DFT results

When SrCa2MgO4 in Cmmm is calculated with rigid-ion Morse (force field) (remark: doubtful: the cell and its end members may not have kept one structure), the alloy formation enthalpy from the Cmmm parent compounds Ca3MgO4 and Sr3MgO4 is -11.19 meV per atom.